ordered Hf₀.₅Zr₀.₂₅Ti₀.₂₅S₂ (Pm, monoclinic) by rev-vdW-DF2 -> volume per atom 21.3 Å^3/atom
AuInSb₂(112̄0) slab (P3m1, trigonal), 6.4 Å film by r²SCAN -> average distance from each atom to its closest neighbor 2.683 angstrom, geometric slab thickness excluding atomic radii 5.519 angstrom, smallest interatomic separation 2.611 angstrom